Computed values

| compound | space group | theory | formation energy [eV per atom] |
|---|---|---|---|
| orthorhombic AlAs₂In₃P₂ | Cmm2 | MACE-MPA-0 (machine-learned potential) | -0.31 |
| monoclinic Ag₃Cd₂CuSi₂Te₈ | C2 | r²SCAN | -0.22 |